First-principles data

## ErCrO4 (I4_122, no. 98)
r2SCAN+U shifted to the HSE06 gap results
remark: 4f levels left out
calculated onset above band gap: 0.39 eV
onset of direct absorption at 10 per μm: 2.35 eV
direct absorption at 589 nm: 0.00 per μm
efficiency of an ideal solar cell 0.5 μm thick by direct absorption: 9.2 %

## PdPt2Zn3 (P4/mmm, no. 123)
r²SCAN results
mean Bader charge (Pd): -0.45 e
mean Bader charge (Pt): -0.68 e
mean Bader charge (Zn): 0.61 e

## K3AgCd2F9 (P-3m1, no. 164)
r²SCAN results
magnetisation: 0.047 T
spin polarisation at Fermi level: -100 %

## SnIrS (P2_1/c, no. 14)
r²SCAN results
nearest neighbours (Ir–S): 2.43 Å
nearest neighbours (Sn–Ir): 2.56 Å

## TlZn2NpBr8 (R-3, no. 148)
r2SCAN+rVV10 results
nearest neighbours (Zn–Br): 2.32 Å
nearest neighbours (Np–Br): 2.90 Å
nearest neighbours (Tl–Br): 3.77 Å

## VZn3 (P4/mmm, no. 123)
r²SCAN results
states at the Fermi level per eV per atom of its element (V 3d): 1.06
states at the Fermi level per eV per atom of its element (Zn 3d): 0.011

## Ba2SrSb2 (P-3m1, no. 164)
r2SCAN+rVV10 results
formation energy: -1.23 eV/atom

## NbS2Br2 (P-1, no. 2)
r2SCAN+rVV10 results
field gradient Vzz (Nb): 6.77 ×10²¹ V/m²
field gradient's asymmetry (Nb): 0.19
quadrupole coupling size (Nb): 52.4 MHz
highest NQR line (Nb): 8.70 MHz